| Formula | Space group | System | Theory | Calculated min. direct gap [eV] |
|---|---|---|---|---|
| Pb3Sn2S2Te3(010) surface | Cm | 4.4-Å-thick slab | HSE06 | 1.760 |
| SiGe(0001) surface | P-6m2 | 6.4-Å-thick slab passivated with hydrogen | HSE06@PBE | 1.886 |